Simulation summary

| Formula | Space group | Functional | Reflectivity (450 nm) [%] | Reflectivity (550 nm) [%] | Reflectivity (633 nm) [%] | Reflectivity (650 nm) [%] |
|---|---|---|---|---|---|---|
| Sc₃TiIr₄ | P4/mmm | DFT (r2SCAN) | 45 | 48 | 58 | 60 |
| HfPt2Cu | Pmmn | DFT (r2SCAN) | 51 | 53 | 56 | 56 |
| ZrRuRhAl | F4̄3m | DFT (r2SCAN) | 39 | 43 | 54 | 54 |
| Sc₂Rh₅GeSi₂ | P4/mbm | DFT (r2SCAN) | 44 | 48 | 51 | 51 |
| CaIr3Sn7 | R-3c | DFT (r2SCAN) | 51 | 49 | 53 | 53 |
| Ca₃TaNb₃N₈ | R3̄m | DFT (r2SCAN) | 34 | 29 | 24 | 22 |
| Sr₃Pd₂Ga₄ | C2/m | DFT (r2SCAN) | 52 | 62 | 65 | 66 |
| TaSeS | P-3m1 | r2SCAN+rVV10 | 32 | 29 | 29 | 28 |